Calculated properties

At the LAK on r2SCAN geometries level, an In atom (bonded to 5 O; 3.18 Å from the defect) at interstitial H (charge -1; as a hydroxyl; nearest metals Ga at 2.5 Å, In at 2.6 Å, In at 2.7 Å, Ga at 2.8 Å and In at 3.1 Å) in amorphous mixed oxide of indium, gallium and zinc in the atomic proportions 4:1:1 (remark: such values missed their lab check, which had only other elements; a learned potential made the glass; metals trap two of the electrons, and in HSE06 such forms are almost never as stable as charge +1; includes a lasting rearrangement of the glass) shows a ¹¹⁵In quadrupolar coupling constant C_Q of 298 MHz.

At the r²SCAN level, an In atom (with a share of the trapped electrons; neighbours O at 2.14, 2.23, 2.23, 2.26 and 2.48 Å; nearest metal Zn at 3.07 Å; 3.73 Å from the defect) at interstitial H (charge -1; as a hydroxyl; nearest metals Zn at 2.6 Å, In at 2.7 Å, In at 2.8 Å, Zn at 2.9 Å and In at 3.1 Å) in amorphous In-Zn-O with In:Zn = 2:1 (remark: such values missed their lab check, which had only other elements; a learned potential made the glass; it may ionize in a larger cell; metals trap two of the electrons, and in HSE06 such forms are almost never as stable as charge +1) shows a ¹¹⁵In quadrupolar coupling constant C_Q of -81 MHz and an asymmetry parameter of the nuclear quadrupole interaction of 0.56.

At the r²SCAN level, an In atom (bonded to 5 O; to 6 O without the defect; 2.41 Å from the defect) at an O vacancy (charge 0; the missing O was bonded to 1 In and 2 Ga; nearest metals Ga at 1.5 Å, Ga at 1.7 Å, In at 2.4 Å, In at 3.2 Å and Ga at 3.6 Å) in a-InGaZnO₄ model prepared by cooling at 3 K/ps (remark: such values missed their lab check, which had only other elements; a learned potential made the glass) shows a ¹¹⁵In quadrupolar coupling constant C_Q of 367 MHz and an asymmetry parameter of the nuclear quadrupole interaction of 0.44.

At the HSE06 on r2SCAN geometries level, an In atom (bonded to 5 O; 3.70 Å from the defect) at interstitial H (charge +1; as a hydroxyl; nearest metals Zn at 2.3 Å, Zn at 2.6 Å, Zn at 2.7 Å, In at 2.8 Å and In at 2.8 Å) in amorphous mixed oxide of indium, gallium and zinc in the atomic proportions 4:2:3 (remark: such values missed their lab check, which had only other elements; a learned potential made the glass) shows a ¹¹⁵In quadrupolar coupling constant C_Q of 132 MHz.

According to LAK on r2SCAN geometries, an In atom (bonded to 6 O; 2.66 Å from the defect) at interstitial H (charge +1; as a hydroxyl; nearest metals Zn at 2.4 Å, Zn at 2.4 Å, Zn at 2.4 Å, In at 2.5 Å and In at 2.7 Å) in amorphous In-Zn-O with In:Zn = 1:3 (remark: such values missed their lab check, which had only other elements; a learned potential made the glass; the sign means little, as η is near 1) has a ¹¹⁵In quadrupolar coupling constant C_Q of 139 MHz.

According to LAK on r2SCAN geometries, an In atom (bonded to 6 O; 2.50 Å from the defect) at interstitial H (charge +1; as a hydroxyl; nearest metals Zn at 2.4 Å, In at 2.5 Å, Zn at 2.6 Å, In at 2.6 Å and In at 2.7 Å) in amorphous In-Zn oxide (In:Zn = 1:1) (remark: such values missed their lab check, which had only other elements; a learned potential made the glass) has a ¹¹⁵In quadrupolar coupling constant C_Q of 110 MHz.

At the HSE06 on r2SCAN geometries level, an In atom (bonded to 6 O; 3.56 Å from the defect) at interstitial H (charge -1; as a hydroxyl; nearest metals Ga at 2.3 Å, In at 2.4 Å, In at 2.6 Å, Zn at 2.7 Å and In at 2.9 Å) in amorphous mixed oxide of indium, gallium and zinc in the atomic proportions 2:1:2 (remark: such values missed their lab check, which had only other elements; a learned potential made the glass; metals trap two of the electrons, and in HSE06 such forms are almost never as stable as charge +1) shows a ¹¹⁵In quadrupolar coupling constant C_Q of 146 MHz.

At the HSE06 on r2SCAN geometries level, an In atom (bonded to 6 O; 2.22 Å from the defect) at an O vacancy (charge +2; the missing O was bonded to 3 In and 1 Zn; nearest metals In at 2.2 Å, In at 2.2 Å, In at 2.4 Å, Zn at 2.9 Å and In at 3.6 Å) in amorphous In-Ga-Zn oxide (In:Ga:Zn = 2:1:1) (remark: such values missed their lab check, which had only other elements; a learned potential made the glass; includes a lasting rearrangement of the glass) shows a ¹¹⁵In quadrupolar coupling constant C_Q of -159 MHz.